## orthorhombic CePtAl$_2$(001) (No. 63), top layer Al, then CePt
r2SCAN meta-GGA results
tensile surface stress averaged over directions: 1.4 N/m

## trigonal Li$_3$DySb$_2$ (No. 164), $\mathrm{Dy_{Li}}$, Wyckoff position 1a (0, 0, 0)
r²SCAN with HSE06 band edges results
remark: further charges may be stable; 4f levels left out
transition level above valence band (+2/+1): 0.10 eV
transition level below conduction band (+2/+1): 0.03 eV
transition level above valence band (+1/0): 0.12 eV
transition level below conduction band (+1/0): 0.01 eV

## orthorhombic ScCoP(100) (No. 62), top layer Sc, then Co
r2SCAN meta-GGA results
work function: 2.90 eV

## tetragonal Cu$_2$MgSnTe$_4$ (No. 82), $\mathrm{Li_{Mg}}$
HSE06 hybrid DFT results
transition level above valence band (0/-1): 0.05 eV
transition level below conduction band (0/-1): 0.66 eV

## tetragonal GeS$_2$ (No. 122), $\mathrm{S_{Ge}}$
r²SCAN with HSE06 band edges results
emission width at 300 K (hole capture at charge -1): 0.51 eV

## tetragonal CaAg$_2$O$_4$ (No. 88), $\mathrm{Ca_{Ag}}$, μ$_i$ fixed by the host's decomposition phases
r²SCAN with HSE06 band edges results
remark: further charges may be stable
formation energy with Fermi level in mid gap: 2.50 eV

## tetragonal B$_2$AsP (No. 115), $\mathrm{O_{P}}$
HSE06 hybrid DFT results
transition level above valence band (+1/0): 0.58 eV
transition level below conduction band (+1/0): 1.22 eV

## triclinic In$_4$Sn$_3$O$_{12}$ (No. 1), $\mathrm{Sn_{i}}$
r²SCAN with HSE06 band edges results
remark: further charges may be stable
transition level above valence band (+1/0): 2.74 eV
transition level below conduction band (+1/0): 0.01 eV

## M-terbium tantalate, $\mathrm{Cl_{O}}$, Wyckoff position 8f (0.16, 0.29, 0.66), at the chemical potential limit most favorable to the defect
r²SCAN with HSE06 band edges results
remark: further charges may be stable
formation energy with Fermi level in mid gap: 1.19 eV

## FeP3O11 (C2/c), (11-1) surface, ending in O over half a plane of O, O, P, half a plane of O, O, O and P
r²SCAN+U results
filled surface states above valence top: 0.98 eV
empty surface states below conduction bottom: 0.11 eV
tensile surface stress averaged over directions: 0.3 N/m

## skutterudite CoAs$_3$, $\mathrm{Te_{As}}$, defect formation energy minimized over growth conditions
r²SCAN with HSE06 band edges results
remark: further charges may be stable
formation energy with Fermi level at valence band top (charge +1): 0.74 eV
formation energy with Fermi level at valence band top (charge 0): 1.32 eV

## hexagonal Y$_8$CoIn$_3$ (No. 186), dilute Ga impurity
r2SCAN meta-GGA results
remark: it replaces In
heat of solution at saturation: 0.08 eV
change of volume: -8.2 Å³ per solute atom